DFT results

| Crystal | Space group | System | Theory | Remark | Result |
|---|---|---|---|---|---|
| TlFeCl6 | R-3 | spins parallel | BLYP | - | average volume per atom 27.7 Å³/atom |
| SrNbS3 | Pm-3m | - | PBEsol | - | average volume per atom 22.0 Å³/atom |
| tetragonal TiNiGe (titanium nickel germanide) | No. 129 | - | MACE-MPA-0 (machine-learned potential) | - | C44 55.24 GPa; isotropic Poisson ratio (VRH) 0.339; vL (polycrystal) 5.540 km/s; polycrystalline transverse sound velocity 2.733 km/s; θD from elastic constants 377.6 K |
| trigonal Ba2Ag6In intermetallic | No. 164 | - | HISS | - | average volume per atom 25.7 Å³/atom |
| trigonal VSn2S4Se2 | No. 164 | - | HSE06+D3(BJ) | doubtful: it includes the strain energy of another functional's geometry | E_f -0.62 eV atom⁻¹ |
| orthorhombic Ge2Si11C | No. 44 | pressurized to 12 GPa | GFN1-xTB (tight binding) | - | average volume per atom 18.5 Å³/atom |
| Al4PAsSb2 | I-42m | - | r2SCANh | - | calculated Eg 1.73 eV |
| trigonal Hf2ZrSiC4 | No. 156 | P3m1 ordering, 30% unlike pairs | rSCAN | doubtful: it includes the strain energy of another functional's geometry | E_f -0.33 eV atom⁻¹ |
| monoclinic Rb2Na2Pb4SbAs3 | No. 8 | +2% equibiaxial strain in (001), other strain components zero | PBEsol | - | E_strained − E_unstrained 4.060 meV/atom; average in-plane stress (tensile positive) 0.951 GPa |
| tetragonal Ta4TiNbFe2 intermetallic | No. 123 | - | PBEsol | - | DOS near EF (about ±0.2 eV) 0.691 states/eV per atom; DOS spin polarization near EF 3.07 %; max. atomic spin moment ms 0.714 μB; M_orb for the most magnetic atomic species 0.022 μB |
| Mo7Co6 | R-3m | - | GAM | - | calculated Eg 0.00 eV |
| triclinic C10H12P2 | No. 2 | - | PET-OMat-S+D3(BJ) (machine-learned potential) | doubtful: it relaxed to a cell whose proportions differ from the given one's by over 8%; without LO-TO splitting | highest-frequency Γ mode without LO–TO splitting 3104 cm⁻¹ |